{"formula": "trigonal Ba₃SeTe₂", "sg": "P3̄m1", "case": "in the Pb₃SeTe₂ lattice", "xc": "DD-PBE0", "calculated electronic band gap [eV]": 1.72}
{"formula": "tetragonal Au₂ZnSiTe₄", "sg": "I4̄2m", "xc": "GGA-PBEsol", "calculated electronic band gap [eV]": 0.00}
{"formula": "trigonal Cd₂HgZn₃Se₆", "sg": "P3m1", "xc": "DFT-LDA", "remark": "doubtful: the gap is so narrow that the bands may be crossed or inverted", "calculated electronic band gap [eV]": 0.05}
{"formula": "tetragonal SnC", "sg": "P4₂/mnm", "xc": "HSE", "calculated electronic band gap [eV]": 1.85}